DFT results

* amorphous InGaZnO4 (cooled at 3 K/ps), O atom (bonded to 1 In and 3 Zn at 2.03 to 2.33 Å), defect-free, quenched sample 5: HSE06 on r2SCAN geometries (remark: such values missed their lab check; a learned potential made the glass) ¹⁷O quadrupolar coupling constant C_Q -2.41 MHz
* alpha-quartz silicon dioxide, iridium interstitial, ground-state structure at each charge state q: DD-r2SCAN (remark: the supercell may bias an open shell's anisotropy; not checked against measurements) lowest principal elastic dipole moment at charge +2 and EF = Ev (positive sign: defect expands the lattice) -3.5 eV, P2 (principal elastic dipole components ordered P1 ≤ P2 ≤ P3, positive = expansive), q = +2, EF = E_VBM 4.3 eV, P1 in the +2 charge state for EF = Ev (elastic dipole principal values ordered P1 ≥ P2 ≥ P3, positive for dilatation of the crystal) 6.5 eV
* isolated slab with 8 metal-atom layers built from bulk ferroelectric Pca21 ZrO2 in the (001) orientation, pristine surfaces, polar along [001], lateral lattice parameters relaxed, initial cell areas, faces identified by the initial polarization: one-shot HSE06 on r2SCAN+rVV10 orbitals and geometries (remark: not checked against measurements) bulk energy of the parent phase with respect to monoclinic P21/c bulk 62.4 meV per cation
* Σ19 (32-50)[0001] symmetric tilt grain boundary in hcp Ru: PBEsol + Landauer transport (remark: the same calculation in r2SCAN missed its lab check; a lower structure may exist) specific resistance 0.411 fΩ m², mean electron reflectivity 37.6 %, ballistic Landauer conductance per unit area 0.9139 ×10¹⁵ S/m²
* amorphous Al2O3 with 7.2 OH per nm², C atom (in C12H33HfN4; bonded to 3 H and N; one of 4 alike) of reacted Hf(NEtMe)4 (turned into C12H33HfN4 (with H from the slab, on O)), coverage 0.45 per nm²: HSE06 ΔSCF on r2SCAN+rVV10 geometries (remark: not checked against measurements; one small patch, and a learned potential made the glass; the surface is metastable, as it has a lower form; other products may be lower) EB(C 1s) − EB(C 1s of C bonded to 3 H and one N in gaseous TEMAH) -0.13 eV
* Al adatom on free-standing 1H-MoTe2 monolayer with a Mo monovacancy, adatom at its adsorption site, supercell with 62 sheet atoms: HSE06+rVV10 on r2SCAN+rVV10 geometries absolute HOMO level on the vacuum scale, atom side -5.32 eV, LUMO level, with the atom-side vacuum level as zero -4.35 eV
* amorphous In-Ga-Zn-O (In:Ga:Zn = 2:1:1), no defects: r²SCAN (remark: such values missed their lab check, which had only other elements; a learned potential made the glass) mean absolute ¹¹⁵In quadrupolar coupling constant C_Q averaged over 7 quenched samples 199 MHz, mean ¹¹⁵In NQCC magnitude (C_Q, lowest of 7 quenched configurations) 184 MHz, largest site-averaged ¹¹⁵In C_Q magnitude among 7 quenched models 209 MHz, scatter (1σ) of the mean size of the quadrupole coupling C_Q of ¹¹⁵In (over 7 quenched samples) 8 MHz
* monoclinic HfO2 [P21/c], Cr on Hf's site, in its lowest form at each charge: DD-r2SCAN (remark: the supercell may bias an open shell's anisotropy; not checked against measurements) ∂E^f/∂ε_biax, (001) plane, tensile ε > 0, q = -1, EF = VBM 82 meV/%, formation energy change per unit tensile strain under [100] uniaxial stress, q = -1, EF at the valence band maximum -34 meV/%
* vanadium-substituted Se site in free-standing monolayer 2H-WSe2: rev-vdW-DF2 (remark: a lower bound, as the guest's own compounds aren't counted; not checked against measurements) formation energy of the neutral defect under W-rich conditions, with μ_V referenced to bcc V 3.32 eV, formation energy of the neutral defect under Se-rich conditions, with μ_V referenced to bcc V 4.06 eV
* NbOsTe4 [#31], structure optimized with r2SCAN, axes chosen so that c > b > a: r2SCAN + Boltzmann transport with a constant mean free path (remark: this method missed its lab check; without dispersion, so weakly bound layers or chains may lie too far apart; so anisotropic that a polycrystal's value can lie far from the mean) weak-field ordinary Hall coefficient at 295 K with the magnetic field along the a axis 31.0 ×10⁻¹⁰ m³/C, ordinary Hall coefficient R0 at 295 K in a weak field parallel to b (negative for electron-like carriers) 12.8 ×10⁻¹⁰ m³/C, 295 K low-field ordinary Hall coefficient (B along c, electrons negative, holes positive) 15.3 ×10⁻¹⁰ m³/C, ordinary RH at 295 K (low-field limit, directional average, negative if electron-like) 19.7 ×10⁻¹⁰ m³/C
* ScRuGe [#189], relaxed using the r2SCAN functional: r2SCAN + SOC (ρ₀λ)_a, constant mean free path 494 ×10⁻¹⁶ Ω m², c-axis ρ₀λ figure of merit in the constant-mean-free-path approximation 9.51 ×10⁻¹⁶ Ω m², ρλ (constant λ, from direction-averaged σ) 27.5 ×10⁻¹⁶ Ω m²
* tungsten (W) [#229], substitutional cobalt impurity: RPBE + defect scattering theory (remark: spin-orbit coupling would change it) residual resistivity increase per at.% of defects, dilute limit 5.53 μΩ cm per at.%
* cubic diamond (carbon), substitutional molybdenum impurity: DD-RSH-CAM minimum Mo–C interatomic distance in charge state -1 1.84 Å, off-centre displacement of the Mo atom at charge -1 0.00 Å
* the reaction SiH2F2* → SiH2F* + F* on Co/Si-terminated CoSi(100): optB88-vdW//rev-vdW-DF2 (remark: the same calculation in rev-vdW-DF2 missed its lab check; it probably has a faster way to split) activation energy from the adsorbed reactant 0.52 eV, saddle-point energy with respect to the gaseous reactant -0.63 eV
* c-boron nitride, fluorine interstitial, net charge -1 e: HSE06 (partly with r2SCAN force constants) + T-matrix (remark: not checked against measurements; the defect's scattering is probably a little low; a weak resonance can come from the cell's size) phonon frequency at the scattering resonance 8.1 THz
* antimony at the Σ5 (210)[001] symmetric tilt grain boundary in fcc copper, replacing Cu at the most open boundary site, coverage of one solute atom per 0.86 nm²: r²SCAN (remark: this method missed its lab check) segregation energy relative to a substitutional site in bulk Cu (negative = favorable segregation) -0.93 eV
* iron monoaluminide (FeAl) [#221], (100) slab, 17.0 Å slab cleaved between layers 1.42 Å apart to expose Fe and Al on opposite faces, positions optimized in the 1×1 cell, uppermost iron atom of the iron face: r²SCAN (remark: a lower, probably false magnetic state was set aside) atomic displacement along the outward surface normal from the bulk-truncated position -0.08 Å, in-plane displacement from the bulk position 0.00 Å, q_Bader -0.95 e, shortest iron-aluminum distance 2.442 Å
* CoSi2 [Fm-3m], free-standing 1.24 nm thick (100) film, 9 atomic layers, both faces Si-terminated, with 7.1 N atoms/nm² adsorbed in an ordered layer on the top face, 300 K, current along [011]: r²SCAN (remark: not checked against measurements) G_ball/W (ΔEF = -0.2 eV) 9.67 G₀/nm, G_ball/W (ΔEF = -0.1 eV) 9.41 G₀/nm, G_ball/W (ΔEF = +0.1 eV) 8.58 G₀/nm, G_ball/W (ΔEF = +0.2 eV) 8.96 G₀/nm
* In–Pt pair (neutral atoms, isolated), lowest-energy state found, separate α and β spatial orbitals: scalar-relativistic r2SCAN difference between the numbers of majority- and minority-spin electrons at 1.1 Å 1, difference between the numbers of majority- and minority-spin electrons at 1.2 Å 1, difference between the numbers of majority- and minority-spin electrons at 1.3 Å 1, difference between the numbers of majority- and minority-spin electrons at 1.4 Å 1, difference between the numbers of majority- and minority-spin electrons at 1.5 Å 1, difference between the numbers of majority- and minority-spin electrons at 1.6 Å 1
* bare (001) face of TiSi2 in the C54 structure (Strukturbericht notation), reaction Hf(OtBu)4 → Hf(OtBu)3* + OtBu* (Hf(OtBu)4 = tetrakis(tert-butoxo)hafnium), supercell area of 1.57 nm²: rev-vdW-DF2//r2SCAN+rVV10 (remark: r2SCAN+rVV10 missed its lab check on barriers; the saddle may be that of another motion; the slab has a lower form) Ea from the adsorbed state 0.69 eV, transition-state level, with the zero of energy at the separated reactants -2.51 eV
* gas-phase dissociative electron attachment e⁻ + Al(MeCp)Me2 → AlMe2 + MeCp⁻: ωB97M-V//ωB97X-D3(BJ) (remark: not checked against measurements) thermodynamic threshold energy at 0 K 1.87 eV
* the aqueous cleavage of the Si-N bond of SiH2(NH2)-NHSiH3 (a cluster model of hydrogen-rich nitride or polysilazane) by water (helped by H3PO4), 3 further explicit waters, etchant at 1 mol/L, associative path: PBE0-D3(BJ)/SMD//B3LYP-D4 (remark: this method missed its lab check) ΔGRC relative to isolated reactants (T = 25 °C) -3.2 kJ mol⁻¹, Gibbs free energy of the first transition state (Si-O bond formation) relative to the separated reactants at 25 °C 9.8 kJ mol⁻¹, ΔG(INT1, adduct) at 25 °C relative to separated reactants -30.3 kJ mol⁻¹, Gibbs energy ΔG at 25 °C of transition state 2 (2 hydrogen transfers) referenced to infinitely separated reactants -4.6 kJ mol⁻¹, Gibbs free energy of the second intermediate (adduct) relative to the separated reactants at 25 °C -41.6 kJ mol⁻¹, TS3 free energy referenced to the free reactants (Si-O bond making, 25 °C) -7.1 kJ mol⁻¹
* Ti(HCl)(NH)(a) → Ti(NH)(a) + HCl(a), TiN(100), N/Ti termination: optB88-vdW//rev-vdW-DF2 (remark: the same calculation in rev-vdW-DF2 missed its lab check; freeing the products takes more than this barrier; only an estimate, as no saddle converged; a reactant or product has no intact minimum; further bonds break past the saddle) activation energy from the adsorbed reactant 0.32 eV
* (001) SrTiO3/SrSnO3 perovskite SL, repeat unit of 1 then 1 cation layers, unstressed, symmetry P1, pseudocubic cell with b ≥ a: r2SCAN+rVV10 (remark: not checked against measurements; functionals disagree on how polar it is; the cell is polar, so this may be a frozen ferroelectric's response; its symmetry isn't settled; omits the quantum motion that keeps real SrTiO3 non-polar) polarization P from ionic displacements and formal charges 7.1 μC/cm2